Calculated properties

r²SCAN+rVV10 run on originally adsorbate-free Ge(100) with buckled dimer rows in p(2×2) order, with 9.4 S nm⁻² added by adsorption, reaction S(g) → S(surface), 1.28 nm² surface cell (remark: this method missed its lab check on metals; a rebuilt layer, which a real surface needn't reach) finished: mean reaction energy (from zero up to this coverage) = -4.12 eV
binary-encounter-Bethe (BEB) theory on G0W0 levels//ωB97X-D3(BJ) run on gaseous CoF(NH2), name: amidofluorocobalt (remark: not checked against measurements) finished: total electron-impact ionization cross section at 70 eV = 7.37 Å², total electron-impact ionization cross section at 100 eV = 7.67 Å², total electron-impact ionization cross section at 200 eV = 6.93 Å², total electron-impact ionization cross section at 500 eV = 4.63 Å², total electron-impact ionization cross section at 1000 eV = 2.98 Å²
r²SCAN with a full core hole run on amorphous InGaZnO4 of low density (5.53 g/cm³), O atom (neighbours Ga at 1.81 Å (which has 4 O), Ga at 1.86 Å (3 O), In at 2.14 Å (6 O); 3.06 Å from the defect) at an O vacancy (charge 0; the missing O was bonded to 1 Ga and 2 Zn; nearest metals Ga at 1.4 Å, Zn at 1.8 Å, Ga at 2.9 Å, Zn at 3.1 Å and Ga at 3.8 Å), 1 eV broadening, energy scale calibrated to ZnO's measured peak (remark: not checked against measurements; a learned potential made the glass) finished: peak cross-section of the O K-edge absorption (1st of 3 peaks) = 0.70 Mb, peak cross-section of the O K-edge absorption (2nd of 3 peaks) = 1.10 Mb, peak cross-section of the O K-edge absorption (3rd of 3 peaks) = 0.38 Mb
r2SCAN run on hexagonal La2O3 (space group P-3m1), Zr on La's site next to interstitial O, charge -1, atom: O with 1 Zr at 2.05 Å and 3 La at 2.49 to 2.57 Å, 2.0 Å from the defect finished: Bader charge of O (ground state) = -1.38 e, change in the Bader charge of O (from the perfect crystal) = -0.02 e
r²SCAN with semicore states run on amorphous In-Ga-Zn oxide (In:Ga:Zn = 5:1:6), O atom (bonded to 2 In and 2 Zn at 2.04 to 2.24 Å), defect-free, quenched sample 5 (remark: such values missed their lab check; a learned potential made the glass) finished: quadrupole coupling C_Q of ¹⁷O = -2.36 MHz
HSE06 (relaxed in HSE06) + transition-state theory with r²SCAN prefactors run on a-In-Ga-Sn-O (In:Ga:Sn = 4:1:1) containing an H_i defect, S5 (155-atom structural model) (remark: a learned potential made the glass; the activation energy is too high, to judge by measurements on In-Ga-Zn oxides) finished: activation energy of the defect's diffusivity (charge +1, 100 to 400 °C) = 1.42 eV, log10 of the diffusivity's Arrhenius prefactor in cm²/s (charge +1, 100 to 400 °C) = -1.1
r2SCAN run on Re (space group P6_3/mmc), vacancy-mediated migration of gold, substituting for Re, as a complex with a vacant Re site finished: Bader charge of Au (at the transition state) = -0.72 e, magnetic moment of Au (at the transition state) = 0 μB, relaxation volume (at the transition state) = -1.5 Å³, shortest Au-Re distance (at the transition state) = 2.76 Å
r2SCAN run on a-In-Zn-O (cation ratio In:Zn = 1:3), Zn atom (bonded to 4 O; 3.55 Å from the defect) at interstitial H (charge -1; as a hydroxyl; nearest metals Zn at 2.3 Å, Zn at 2.4 Å, Zn at 2.4 Å, In at 2.7 Å and Zn at 2.8 Å) (remark: such values missed their lab check; a learned potential made the glass; it may ionize in a larger cell; metals trap two of the electrons, and in HSE06 such forms are almost never as stable as charge +1; includes a lasting rearrangement of the glass) finished: quadrupole coupling C_Q of ⁶⁷Zn = -21.8 MHz, field-gradient asymmetry η = 0.50